Calculated properties

At the PBEsol on HSE06 geometries level, a Li atom occupying a Mg lattice site complexed with a N atom occupying an O lattice site in MgO (charge +1, spin 1/2, about C1 symmetry, nucleus: O with 6 Mg at 2.09 to 2.16 Å, 2.77 Å from the atom with the most spin) (remark: this charge is never the stable one) shows an isotropic ¹⁷O hyperfine coupling a of -1.14 MHz, an axial ¹⁷O hyperfine coupling b (A∥ = a + 2b) of -4.35 MHz and a net spin on the atom (in its Voronoi cell) of 0.026 electrons. According to DD-PBE0 on HSE06 geometries, Co on Ti's site in rutile TiO2 in P42/mnm (charge -2, spin 3/2, about D2h symmetry, nucleus: O with 2 Ti at 1.86 to 1.87 Å and 1 Co at 2.08 Å, 2.08 Å from the atom with the most spin, mean of 4 alike) has an isotropic ¹⁷O hyperfine coupling a of -12.4 MHz, an axial ¹⁷O hyperfine coupling b (A∥ = a + 2b) of -2.39 MHz, a quadrupole coupling eQVzz/h of ¹⁷O of 1.33 MHz and a net spin on the atom (in its Voronoi cell) of 0.040 electrons. According to r²SCAN on HSE06 geometries, an oxygen divacancy in zircon (ZrSiO4) (charge +1, spin 1/2, about C2v symmetry, nucleus: O with 1 Si at 1.63 Å and 2 Zr at 2.16 to 2.24 Å, 3.52 Å from the atom with the most spin, mean of 4 alike) (remark: in a test radical the isotropic part was over 25% off the all-electron value) has an isotropic ¹⁷O hyperfine coupling a of -3.87 MHz and an axial ¹⁷O hyperfine coupling b (A∥ = a + 2b) of -1.71 MHz. According to DD-PBE0 on HSE06 geometries, Al on Si's site next to interstitial Na in α-quartz SiO2 in P3221 (charge -1, spin 1/2, about C1 symmetry, nucleus: O with 2 Si at 1.59 to 1.78 Å and 1 Na at 2.39 Å, 1.78 Å from the atom with the most spin) (remark: this charge is never the stable one) has an isotropic ¹⁷O hyperfine coupling a of -133 MHz, an axial ¹⁷O hyperfine coupling b (A∥ = a + 2b) of -18.2 MHz, a quadrupole coupling eQVzz/h of ¹⁷O of -4.06 MHz and a net spin on the atom (in its Voronoi cell) of 0.134 electrons. At the DD-PBE0 on HSE06 geometries level, C on O's site next to interstitial Li in monoclinic HfO2 in P21/c (charge 0, spin 1/2, on the O site with 4 Hf at a mean 2.20 Å, about C1 symmetry, nucleus: O with 4 Hf at 2.16 to 2.28 Å, 2.64 Å from the atom with the most spin) shows an isotropic ¹⁷O hyperfine coupling a of -11.5 MHz, an axial ¹⁷O hyperfine coupling b (A∥ = a + 2b) of -5.41 MHz and a net spin on the atom (in its Voronoi cell) of 0.032 electrons. According to DD-PBE0 on HSE06 geometries, Ge on Y's site next to interstitial O in cubic Y2O3 in Ia-3 (charge +2, spin 1/2, on the Y site with 6 O at a mean 2.28 Å, about C1 symmetry, nucleus: O with 3 Y at 2.26 to 2.35 Å and 1 O at 2.58 Å, with the most spin) has an isotropic ¹⁷O hyperfine coupling a of -43.3 MHz, an axial ¹⁷O hyperfine coupling b (A∥ = a + 2b) of -125 MHz, a quadrupole coupling eQVzz/h of ¹⁷O of -14.9 MHz and a net spin on the atom (in its Voronoi cell) of 0.847 electrons. At the r²SCAN on HSE06 geometries level, a Mg atom occupying a Zr lattice site complexed with a Nb atom occupying a Zr lattice site in monoclinic ZrO2 in P21/c (charge -2, spin 1/2, about C1 symmetry, nucleus: O with 3 Zr at 2.15 to 2.26 Å and 1 Nb at 2.21 Å, 2.21 Å from the atom with the most spin) (remark: in a test radical the isotropic part was over 25% off the all-electron value) shows an isotropic ¹⁷O hyperfine coupling a of -1.51 MHz and an axial ¹⁷O hyperfine coupling b (A∥ = a + 2b) of -2.76 MHz. According to PBEsol on HSE06 geometries, an As atom occupying a Ge lattice site complexed with a Si atom occupying a Ge lattice site in tetragonal GeO2 (charge 0, spin 1/2, about C2v symmetry, nucleus: O with 3 Ge at 1.88 to 1.90 Å, 4.34 Å from the atom with the most spin, mean of 2 alike) (remark: this charge is never the stable one) has an isotropic ¹⁷O hyperfine coupling a of -24.2 MHz, an axial ¹⁷O hyperfine coupling b (A∥ = a + 2b) of -1.26 MHz, a quadrupole coupling eQVzz/h of ¹⁷O of 7.82 MHz and a net spin on the atom (in its Voronoi cell) of 0.010 electrons. According to PBEsol on HSE06 geometries, C on O's site next to interstitial Cu in alpha-Al2O3 in R-3c (charge 0, spin 1/2, about C1 symmetry, nucleus: O with 4 Al at 1.92 to 2.07 Å and 1 Cu at 2.05 Å, 2.05 Å from the atom with the most spin) has an isotropic ¹⁷O hyperfine coupling a of -36.9 MHz, an axial ¹⁷O hyperfine coupling b (A∥ = a + 2b) of -7.98 MHz, a quadrupole coupling eQVzz/h of ¹⁷O of 1.72 MHz and a net spin on the atom (in its Voronoi cell) of 0.047 electrons. At the PBEsol on HSE06 geometries level, P on Si's site next to Y on Hf's site in HfSiO4 in I41/amd (charge -1, spin 1/2, about C1 symmetry, nucleus: O with 1 P at 1.58 Å, 1 Hf at 2.24 Å and 1 Y at 2.32 Å, 1.58 Å from the atom with the most spin) (remark: this charge is never the stable one) shows an isotropic ¹⁷O hyperfine coupling a of -8.97 MHz, an axial ¹⁷O hyperfine coupling b (A∥ = a + 2b) of -3.42 MHz, a quadrupole coupling eQVzz/h of ¹⁷O of -5.22 MHz and a net spin on the atom (in its Voronoi cell) of 0.020 electrons. At the PBEsol on HSE06 geometries level, Tc on Sn's site in rutile SnO2 in P42/mnm (charge 0, spin 3/2, about D2h symmetry, nucleus: O with 3 Sn at 2.06 to 2.07 Å, 3.81 Å from the atom with the most spin, mean of 4 alike) shows an isotropic ¹⁷O hyperfine coupling a of -2.94 MHz, an axial ¹⁷O hyperfine coupling b (A∥ = a + 2b) of -0.35 MHz, a quadrupole coupling eQVzz/h of ¹⁷O of 6.52 MHz and a net spin on the atom (in its Voronoi cell) of 0.009 electrons. At the DFT-HSE06 level, a F atom occupying an O lattice site complexed with a Fe atom occupying a Ga lattice site in β-Ga2O3 in C2/m (charge +1, spin 5/2, on the O site with 3 Ga at a mean 1.91 Å and the Ga site with 6 O at a mean 2.00 Å, about C1 symmetry, nucleus: O with 2 Ga at 1.84 to 1.85 Å and 1 Fe at 1.93 Å, 1.93 Å from the atom with the most spin) shows an isotropic ¹⁷O hyperfine coupling a of -15.2 MHz, an axial ¹⁷O hyperfine coupling b (A∥ = a + 2b) of 1.75 MHz, a quadrupole coupling eQVzz/h of ¹⁷O of 5.72 MHz, a field-gradient asymmetry η of 0.15, a net spin on the atom (in its Voronoi cell) of 0.126 electrons and a net s spin on the atom (in its PAW sphere) of 0.009 electrons. According to DD-PBE0 on HSE06 geometries, an Al atom occupying a Hf lattice site complexed with an Y atom occupying a Hf lattice site in ZrHfO4 in Pc (polar orthorhombic phase, Hf and Zr in alternate (001) planes, charge -1, spin 1/2, about C1 symmetry, nucleus: O with 1 Zr at 2.06 Å, 1 Hf at 2.10 Å and 1 Y at 2.14 Å, 2.92 Å from the atom with the most spin) (remark: this charge is never the stable one) has an isotropic ¹⁷O hyperfine coupling a of -3.84 MHz, an axial ¹⁷O hyperfine coupling b (A∥ = a + 2b) of -3.70 MHz, a quadrupole coupling eQVzz/h of ¹⁷O of 1.44 MHz and a net spin on the atom (in its Voronoi cell) of 0.020 electrons. At the DFT-HSE06 level, an Os atom occupying a Ti lattice site in tetragonal TiSrO3 in I4/mcm (charge 0, spin 1, about C1 symmetry, nucleus: O with 1 Ti at 1.93 Å, 1 Os at 2.00 Å and 4 Sr at 2.72 to 2.81 Å, 2.0 Å from the atom with the most spin) (remark: some of the distortion may be the host's own) shows an isotropic ¹⁷O hyperfine coupling a of -0.18 MHz, an axial ¹⁷O hyperfine coupling b (A∥ = a + 2b) of -3.33 MHz, a quadrupole coupling eQVzz/h of ¹⁷O of -4.04 MHz, a field-gradient asymmetry η of 0.26, a net spin on the atom (in its Voronoi cell) of 0.049 electrons and a net p spin on the atom (in its PAW sphere) of 0.026 electrons.